ωB97M-V//ωB97X-D3(BJ) gives the gas-phase protolysis Nb(N(CH3)2)5 + CH3CH(CH3)OH → Nb(CH3CH(CH3)O)(N(CH3)2)4 + HN(CH3)2 (remark: this method missed its lab check on activation energies) an enthalpy of the singlet transition state relative to the separated reactants at 298 K of -21.4 kJ/mol.
PBE0-D3(BJ)//ωB97X-D3(BJ) gives gas-phase GeH4 activation by PtCl2(CO)2 through oxidative addition to yield PtH(GeH3)Cl2(CO)2 (remark: the same calculation in ωB97M-V missed its lab check on activation energies) an enthalpy of the singlet transition state relative to the separated reactants at 298 K of 83.1 kJ/mol.
ωB97M-V//ωB97X-D3(BJ) (ωB97X-V for some structures) predicts that RuCl4 + Si2H6 → RuHCl3 + SiH3SiH2Cl (gas-phase ligand exchange) (remark: not checked against measurements; a ground state's spin is unsure; a lower saddle may exist) has an enthalpy of the singlet transition state relative to the separated reactants at 298 K of 54.1 kJ/mol.
ωB97M-V//ωB97X-D3(BJ) gives Nb(CH3)3Cl2 + SiF2 → Nb(SiF2CH3)(CH3)2Cl2 (insertion, gas phase) (remark: this method missed its lab check on activation energies) an enthalpy of the singlet transition state relative to the separated reactants at 298 K of -6.4 kJ/mol.